Calculated properties

crystal  space group  system  theory  remark  result
Sr2TiRuO6  #139  -  DFT-r2SCAN  -  lattice parameter along the a axis 5.539 Å; lattice parameter c 7.825 Å; theoretical density 5.812 g/cm3; mean nearest-neighbour distance 2.113 Å
VPtTe4  #10  -  HSE06+D3(BJ)  -  magnetic moment per atom 0.31 μ_B/atom
rock-salt CrC  -  -  DFT-PBEsol  -  mean atomic volume 8.2 Å^3/atom
Cs2FeBrF6  #139  alternating spin-up and spin-down (110) planes  DFT-PBEsol  -  calculated energy gap 0.22 eV
In6MoO12  #148  -  DD-r²SCANH  -  calculated energy gap 4.02 eV
Hf5Sb4  #193  -  MACE-MPA-0 (machine-learned potential)  -  min. optical phonon freq. at Γ (imag. as negative) 41.96 cm⁻¹
PbGe2Cl6  #12  -2% [100] uniaxial strain  optB88-vdW  -  electron band mass 0.51 m_0
TiRuRhIn  #216  -  DFT-PBEsol  -  min. optical phonon freq. at Γ (imag. as negative) 204.2 cm⁻¹
C3H6N8  #2  -1% biaxial strain parallel to (001)  HSE06+D3(BJ)  -  electron band mass 3.73 m_0
CsMoSO6  #149  -  DFT-r2SCAN  -  theoretical density 4.179 g/cm3; mean nearest-neighbour distance 1.866 Å; lattice parameter along the a axis 4.957 Å; lattice parameter c 6.665 Å; mean bond length between the S site and its 6 nearest neighbours 1.682 Å
Sr2Cd2As3  C2/m  -  SevenNet-l3i5 (machine-learned potential)  -  min. optical phonon freq. at Γ (imag. as negative) 44.77 cm⁻¹
Cd2InSbO6  #146  -  DFT-r2SCAN  -  bulk modulus B0 165 GPa
Zr2TiRh3  #71  +1.5% [001] uniaxial strain  DFT-r2SCAN  -  mean atomic volume 17.1 Å^3/atom
BaMoSe3  #221  -  AM05  -  mean atomic volume 24.8 Å^3/atom
Cs4CdBi2Cl12  R-3m  -  rSCAN  doubtful: it includes the strain energy of another functional's geometry  E_form -1.73 eV/atom
C6At6  #14  -  r²SCAN+D3(BJ)  -  theoretical density 6.870 g/cm3; mean nearest-neighbour distance 1.823 Å; lattice parameter along the a axis 8.912 Å; b-axis lattice constant 4.412 Å; lattice parameter c 18.15 Å; conventional-cell β 115.5 degrees
Pb5HgSe6  #12  +1.5% biaxial strain parallel to (001)  PET-OMAD-S (machine-learned potential)  -  E_strained − E_unstrained 1.884 meV per atom; average in-plane normal stress (+ tensile, − compressive) 0.732 GPa
RuCu5  P4/mmm  -  DFT (LDA)  -  E_form 0.13 eV/atom
TlAuCdS2  #13  -  DFT (LDA)  -  bulk modulus B0 38 GPa
Fe2Al3Ga  #5  -  DFT-HSE06  -  calculated Eg^dir 1.123 eV
HfTiRhAg3  #99  -  SCAN  -  magnetic moment per atom 0.11 μ_B/atom
WV3S4Se2Te2  #156  at the lattice parameters of WMo3S4Se2Te2  PBEsol+DMFT  -  maximum long-time d-shell magnetic moment in the paramagnetic phase 0.749 μ_B; largest equal-time local magnetic moment of any d shell 1.966 μ_B; m*/m_band 1.632
La4SnPbGe4  #83  -  DFT-HSE06  doubtful: it includes the strain energy of another functional's geometry  E_form -0.88 eV/atom
Co4Au5  #139  alternating spin-up and spin-down (001) planes  DFT (LDA)  -  magnetic moment per atom 0.00 μ_B/atom